DFT results

crystal & space group & theory & volume [Å³ per atom] \\
\hline
SrMgAuSn2 & I-4m2 & r²SCAN & 26.0 \\
Mn$_{3}$Y$_{2}$Ge$_{5}$ & Ibam & r²SCAN & 17.8 \\
SrCu2SeS & Cmcm & r²SCAN & 19.4 \\
Rh$_{6}$V$_{7}$ & R$\bar{3}$m & r²SCAN & 14.2 \\